With DFT-r2SCAN, we obtain for monoclinic N40RhSi29 (100) [Pm, #6] (remark: may be polar) a surface energy of 2.37 J/m².

Calculations on CuNbO3 [R-3] with DFT-r2SCAN yield a magnetization M of 0.00 Bohr magnetons per atom.

With r2SCAN+rVV10, we obtain for the (0001) face of trigonal Hf2Zr2O (hafnium zirconium oxide) [P-3m1, #164] a surface energy of 1.25 J/m².

Calculations on triclinic AsCaFeO5 (110) [P-1, #2] with r2SCAN+U yield an ionisation energy of 6.48 eV.